Computed values

A neutral N self-interstitial in Hf$_{4}$ZrC$_{4}$N (space group R3m) (pure-element reservoirs, 40-atom supercell) was studied in PET-OMAD-S (machine-learned potential), where its formation energy equals 2.3 eV.